We ran GGA-PBE on a (0001)-oriented surface of Co3Ga (space group P63/mmc) (8.1 Å film) and found that its electronic density of states near the Fermi level (within about 0.2 eV) is 1.201 states/eV per atom, its electron spin polarization in an energy window around EF is -71.46 % and its highest spin moment of any atom is 1.583 μB.